Computed values

crystal; symmetry; case; theory; remark; result
α-cristobalite SiO2(101) with 4.9 single silanols per nm²; -; "O atom (in C4H12NO3Si; bonded to 2 O) of the adsorbed product of the step O-SiMe2(NMe2)* + O3 → O-SiMe2(NMeCH2-OOOH)* (earlier: SiMe2(NMe2)2 binds at O-H and loses NMe2 as HNMe2), coverage 0.61 per nm²"; r²SCAN ΔSCF on r²SCAN+rVV10 geometries; "its lab check passed, but had no case like this; the product may have lower forms"; initial-state O 1s chemical shift referenced to the substrate signal 3.34 eV
hydroxylated monoclinic ZrO2(-111), with 4.5 bridging OH per nm²; -; "O atom (in HO2; bonded to H and O, and to Zr of the surface; donating an H bond to O) of reacted H2O2 (split into HO2 (on Zr) and H (on O)), coverage 0.75 per nm²"; r²SCAN ΔSCF on r²SCAN+rVV10 geometries; "not checked against measurements; other products may be lower"; initial-state part of the O 1s shift (relative to O bonded to H and O in gaseous H2O2) 0.23 eV
amorphous HfO2/amorphous Al2O3 heterostructure; -; "O atom (bonded to 2 Hf at 1.93 to 1.94 Å with an angle of 154°; 5.7 Å from the defect's centre; 4.7 Å into the amorphous HfO2 from the interface) at an O vacancy (charge -1; spin moment 1 μB; 1.7 Å into the amorphous HfO2 from the interface) in a stack"; PBEsol ΔSCF on HSE06 geometries; "atoms' shifts narrowly missed their lab check; one small model of the interface; includes a wider rearrangement of the stack"; "initial-state contribution to the O 1s core-level shift relative to the mean line position inside defect-free amorphous HfO2 -0.43 eV; O 1s binding energy shift arising from final-state effects, relative to the average line inside the amorphous HfO2 in the absence of the defect 0.03 eV"
bare (0001) surface of α-Al2O3; -; "surface O atom (bonded to 3 Al, and to Ti of the adsorbate; level with the adsorbate-free surface's top heavy atom; one of 3 alike) beside reacted TiI4 (split into I3Ti (on Al and O) and I (on Al)), adsorbate coverage of 0.73 per nm²"; r²SCAN ΔSCF on r²SCAN+rVV10 geometries; "its lab check passed, but had no case like this; other products may be lower"; initial-state O 1s chemical shift referenced to the substrate signal 1.98 eV
amorphous ZrO2 on amorphous Al2O3; -; "O atom (bonded to 1 Al at 1.82 Å and 2 Zr at 2.05 to 2.18 Å; 1.7 Å from the defect's centre; 1.3 Å into the amorphous ZrO2 from the interface) at an O vacancy (charge +1; spin moment 1 μB; 1.7 Å into the amorphous ZrO2 from the interface) in a stack"; PBEsol ΔSCF on HSE06 geometries; "atoms' shifts narrowly missed their lab check; one small model of the interface; includes a wider rearrangement of the stack; the carrier is trapped on other atoms nearby"; "O 1s binding-energy shift excluding final-state screening, vs. the same atom with no defect -0.05 eV; screening part of the defect-induced O 1s core-level shift (same atom, with vs. without the defect) -0.15 eV"
rutile SnO2; P42/mnm; Re on Sn's site, charge +3, atom: O with 1 Re at 1.88 Å and 2 Sn at 2.23 Å, 1.9 Å from the defect; r²SCAN ΔSCF; such values missed their lab check; initial-state contribution to the O 1s core-level shift relative to the perfect crystal 2.40 eV
amorphous Al2O3/amorphous SiO2 heterostructure; -; "O atom (bonded to 2 Si at 1.61 to 1.62 Å with an angle of 150°; 2.3 Å from the defect's centre; 6.5 Å into the amorphous SiO2 from the interface) at an O vacancy (charge +1; spin moment 1 μB; 5.9 Å into the amorphous SiO2 from the interface) in a stack"; PBEsol ΔSCF on HSE06 geometries; "atoms' shifts narrowly missed their lab check; one small model of the interface; includes this model's interface dipole"; "initial-state contribution to the O 1s core-level shift relative to the mean line position inside defect-free amorphous Al2O3 0.96 eV; O 1s binding energy shift arising from final-state effects, relative to the average line inside the amorphous Al2O3 in the absence of the defect 0.43 eV"
(0001) face of beta-Si3N4 bearing 6.0 NH2 and 6.0 NH species per square nanometre; -; "O atom (in C10H14IrO4; bonded to C and Ir; one of 4 alike) of the adsorbed product of the step N-H* + Ir(acac)3 → N-Ir(acac)2* + Hacac, adsorbate coverage of 0.67 per nm²"; r²SCAN ΔSCF on r²SCAN+rVV10 geometries; "not checked against measurements; the product may have lower forms"; initial-state part of the O 1s shift (relative to O bonded to C and Ir in gaseous Ir(acac)3) -0.07 eV